Calculated properties

We ran r²SCAN on r²SCAN+rVV10 geometries on an In atom (in CH3In; bonded to C, and to 2 Ge of the surface) of the adsorbed product of the step InMe2* → InMe* + Me* (earlier: InMe3 dissociates at its bond to Me) on adsorbate-free Ge(100) with buckled Ge-Ge dimers in a p(2×2) arrangement (coverage = 0.78/nm2) (remark: the product may have lower forms) and found that its ground-state Bader charge of In is 0.71 e, its Bader charge of In with the core hole (hole charge included) is 0.79 e and its Bader electron gain ΔN of the adsorbate in response to core ionization (overestimates the transferred charge) is 0.74.
We ran r²SCAN+rVV10 on the reaction Si-N + HCl → Si-Cl + H-N of one molecule with one Si-N bond in a-SiCN:H with 21 at.% H (modeled as Si₄₆N₃₂C₂₆H₂₈) (at one 1.79 Å bond picked for a low product, with the attacked Si bonded to 1 H and 3 N, and the leaving N to 3 Si at angles of 89° and 120° to the bond, before the molecule comes) (remark: the glass is a bond-switching model) and found that its QTAIM charge of the attacked Si center is 2.97 e and its Bader charge on the leaving N atom is -2.31 e.
We ran RPBE//rev-vdW-DF2 on the reaction Ir(CH2CHCHCH2)Cp(g) + 2/3 O2(g) → Ir(s) + CpH(g) + 5/6 CH2CHCHCH2(g) + 2/3 CO2(g) (remark: this method missed its lab check, putting depositions too far uphill) and found that its reaction energy (electronic) is -3.30 eV, its Gibbs reaction energy at 200 °C, all gases at 1 bar each is -4.05 eV, its Gibbs reaction energy at 300 °C, all gases at 1 bar each is -4.20 eV and its Gibbs reaction energy at 400 °C, all gases at 1 bar each is -4.35 eV.
When SiH₂F* dissociation to SiHF* + H* over Si-terminated HfSi(210) (lattice constants b < c < a) is calculated with rev-vdW-DF2 (remark: this method missed its lab check), the activation energy from the adsorbed reactant is 0.26 eV.
When SiH₂Cl₂ adsorbed on the Cp-precovered, Co/Si-terminated CoSi(100) surface (1.9 Cp/nm²) (slab cell with a surface area of 1.56 nm²) is calculated with optB88-vdW//rev-vdW-DF2 (remark: the same calculation in rev-vdW-DF2 missed its lab check on clean surfaces), the adsorption energy ΔE_ads (exothermic negative) is -1.84 eV.
We ran PBE0-D3(BJ)/SMD//B3LYP-D4 on the aqueous cleavage of the Ti-N bond of TiF3-NHTi(OH)3 (a cluster model of the oxidised surface of a nitride of Ti) by H2O2 (keeping its O-O bond) (3 further explicit waters, etchant at 1 mol/L, a path on which the metal first binds the new group) (remark: this method missed its lab check; includes the metal's uptake of water; the metal may hold too few waters; forms with a further bridge, which can be much lower, were left out) and found that its Gibbs free energy of the reactant complex relative to the separated reactants at 25 °C is -67.1 kJ mol⁻¹, its ΔG of TS1 for Ti-O bond formation at 25 °C with respect to the separate reactants is -41.8 kJ mol⁻¹, its free energy of intermediate 1 (bond not yet cleaved, new ligand other than water bound to the metal) at 25 °C with respect to the separated reactants is -51.7 kJ mol⁻¹, its relative free energy of the second transition structure (H transfer) at 25 °C, with the sum of the isolated reactants set to zero is -53.5 kJ mol⁻¹, its free energy of intermediate 2, with the bond unbroken and a new non-aqua ligand on the metal centre, relative to the isolated reactants at 25 °C is -75.1 kJ mol⁻¹ and its ΔG(TS3, H transfer) vs. separated reactants at 25 °C is -73.6 kJ mol⁻¹.
When silicon at a Σ5 coincidence-site-lattice symmetric tilt boundary in fcc Al, (210) plane and [001] tilt axis (solute in place of Al, solute density per area 5.61 nm⁻²) is calculated with PBEsol + Landauer transport (remark: the same calculation in r2SCAN missed its lab check on pure metals' clean boundaries; the solute changed the boundary's structure; may not be converged), the excess specific resistance relative to the clean boundary is -0.017 fΩ m², the AR is 0.369 fΩ m², the mean electron reflection probability is 35.6 % and the specific Landauer conductance (per unit area) is 0.9636 ×10¹⁵ S/m².
When a PKA on the F sublattice of aluminium trifluoride (α-AlF₃ structure, struck atom bonded to 2 Al, 176-atom cell, T = 0 K, recoil about 3° off [1̄010] and 78° off the nearest bond vector, passing 0.2 Å from the F atom 3.4 Å ahead, one 20.6 eV recoil run) is calculated with PBEsol on r²SCAN geometries (remark: not checked against measurements), the stored defect energy after relaxation is 5.23 eV.
We ran RPBE on r²SCAN geometries on interstitial Pd in amorphous Hf₄₁Si₁₁N₄₈ (initially placed in the largest voids and relaxed, averaged over sites) (remark: not checked against measurements; a learned potential made the glass) and found that its solution energy relative to bulk Pd is -0.36 eV.
We ran B3LYP-D4/C-PCM on the sixth transition state in the aqueous cleavage of the Si-N bond of SiF3-NHSiF3 (a cluster model of silicon nitride) by HF2⁻ (3 further explicit waters, etchant at 1 mol/L, associative path; at this point: Si-N breaks) and found that its internuclear distance of the scissile Si–N bond to the leaving group is 2.800 angstrom and its magnitude of the imaginary vibrational frequency is 43 1/cm.
We ran r²SCAN+rVV10 on the reaction Hf-N + H2 → Hf-H + H-N of one molecule with one Hf-N bond in Hf₂Si₂O₅N₂ (amorphous) (single typical site prior to adsorption: bond length 2.46 Å, Hf to be attacked with 5 O and 3 N neighbors, departing N with 1 Si and 3 Hf neighbors at 94°, 94° and 127° to the bond) (remark: a learned potential made the glass) and found that its QTAIM charge of the attacked Hf center is 2.54 e and its Bader charge on the leaving N atom is -1.91 e.
When nitrogen at an interstitial site (Nᵢ) in Al₃Ni₂ in P3̄m1 (p(N₂) = 1 bar, compound formation neglected) is calculated with PBEsol on rescaled r²SCAN geometries (remark: not checked against measurements; the lowest interstitial has a host atom off its site, which may take a high barrier to reach; in the undisturbed crystal it would dissolve less, bind to vacancies more strongly and perhaps move faster), the common logarithm of the equilibrium N-to-host atom ratio in solid solution at 100 °C is -11.5, the common logarithm of the equilibrium N-to-host atom ratio in solid solution at 400 °C is -8.0 and the common logarithm of the equilibrium N-to-host atom ratio in solid solution at 800 °C is -6.4.
When a surface Hf atom (bonded to 6 O; 0.8 Å below the adsorbate-free surface's top heavy atom) beside intact adsorbed SiMe3Cl on bare monoclinic-phase HfO₂ (001) substrate (coverage = 0.95/nm2) is calculated with PBEsol ΔSCF on r²SCAN+rVV10 geometries (remark: its lab check passed, but had no case like this; the surface is metastable, as it has a lower form; its calibration, in a metal, may not carry over; at best metastable, as a reacted form is lower; a bond of the surface opens; less sure for a transition metal in a compound), the Hf 4f7/2 binding energy (referenced to the vacuum level of the adsorbate-free surface, calibrated to one measured line) is 21.57 eV.
When polar o-Hf₀.₇₅Zr₀.₂₅O₂ with 6.25% of the cations replaced by Al and 1.56% of the O sites left vacant as compensation (stress-free cell, one SQS of composition Hf₂₃Zr₇Al₂O₆₃, uniform +P to -P reversal, polar ↔ spacer layers) is calculated with r²SCAN+rVV10, the average displacement of the anions with respect to the cations is 0.454 angstrom and the anion effective charge Z_eff averaged over its displacement is -1.95 e.
When the band of the bend of SiH bonded to Ge and two Si (2 modes per cell) at the reacting site after the step Ge2H6(g) → Ge2H5* + H* (at the two atoms of one dimer (bare Si and bare Ge)) on clean 2×1-reconstructed Si(001) surface (2.4 nm² per periodic cell) is calculated with rev-vdW-DF2 (remark: the product may have lower forms), the intensity-weighted mean harmonic frequency is 592 1/cm.
We ran TASK on the Mg_Ga substitutional defect near the Al₂O₃/GaN(0001) interface (0.6 Å from the Al₂O₃/Ga-face GaN(0001) interface (interface 1), on the GaN side) (remark: one site in one model; shallow levels aren't counted) and found that its sole stable charge state within the GaN band gap is -1 e.
We ran r2SCAN meta-GGA on a Si vacancy near the Si₂N₂O/Si(001) interface (0.9 Å into the Si from interface 2, at a site bonded to 1 N + 1 O + 2 Si) (remark: one site in one model; one charge is only metastable; a broken-symmetry spin state; the same calculation in HSE06 missed its lab check) and found that its (+1/0) charge transition level above the Si VBM is -0.16 eV.
We ran HSE06 on r²SCAN geometries on an O atom (bonded to 3 Ga; 3.19 Å from the defect) at interstitial H (charge -1; as a hydroxyl; nearest metals Ga at 2.4 Å, Ga at 2.4 Å, Ga at 2.9 Å, Ga at 3.3 Å and Ga at 3.4 Å) in a-Ga₂O₃ (remark: such values missed their lab check; a learned potential made the glass; metals trap two of the electrons; includes a lasting rearrangement of the glass) and found that its nuclear quadrupole coupling constant C_Q of ¹⁷O is 4.43 MHz.
We ran HSE06 hybrid DFT on an oxygen–zirconium defect pair (ON–ZrAl) in aluminium nitride (charge 0, spin 1, about Cs symmetry, nucleus: Zr with 4 N at 2.10 to 2.69 Å and 1 O at 2.21 Å, part of the defect and with the most spin) (remark: not checked against measurements; the ground state is unsure) and found that its quadrupolar coupling constant of ⁹¹Zr is -11.7 MHz and its η_EFG is 0.08.
We ran r²SCAN with HSE06 band edges + a polaron self-interaction correction on interstitial As in zinc-blende ZnS in F-43m (with the pure elements as reservoirs) (remark: a lower state may be missing; not checked against measurements) and found that its formation energy with the Fermi level at midgap is 4.26 eV and its defect charge state q (EF at midgap) is 0.00 e.
When Ga on Mg's site next to Ga on Mg's site in MgO in Fm-3m (charge +1, spin 1/2, about C2v symmetry, nucleus: Ga with 6 O at 2.03 to 2.04 Å, part of the defect, 3.07 Å from the atom with the most spin) is calculated with r²SCAN on HSE06 geometries (remark: this charge is never the stable one), the ⁶⁹Ga nuclear quadrupole coupling eQV_zz/h is 2.66 MHz and the spin density integrated over the atom's Voronoi cell is 0.007 electrons.
We ran r²SCAN+rVV10 on the band of the antisymmetric N-C stretch of CH3 bonded to N (one mode per cell) at the reacting site after the step SiMe3(NMe2) → SiMe3* + NMe2* on clean GaAs(110) (1.4 nm² per periodic cell) (remark: the product may have lower forms) and found that its harmonic frequency ω is 1194 1/cm and its harmonic frequency ω of the deuterated analog (D for H) is 1189 1/cm.
We ran RPBE ΔSCF on r²SCAN+rVV10 geometries on a surface Si atom (bonded to 4 Ni, and to Cl and Nb of the adsorbate; 0.2 Å above the adsorbate-free surface's top heavy atom) beside reacted NbCl5 (split into Cl3Nb (on Ni and Si), Cl (on Si) and Cl (on Ni and Si)) on bare NiSi(010), in the setting Pnma, whose b is the shortest axis (coverage 0.89 per nm²) (remark: its lab check passed, but had no case like this; the thin slab distorts; the surface is metastable, as it has a lower form; other products may be lower) and found that its binding energy of the Si 2p3/2 photoemission line (zero at the Fermi level, calibrated using one measured line) is 99.59 eV and its Si 2p3/2 chemical shift referenced to the substrate's own Si 2p3/2 line is -0.09 eV.
When CHCCHCH(O)CC* → CHCCHCHO* + C2* on Rh(100) is calculated with RPBE//rev-vdW-DF2 (remark: not checked against measurements), the reaction energy for separately adsorbed reactants and products is 0.09 eV.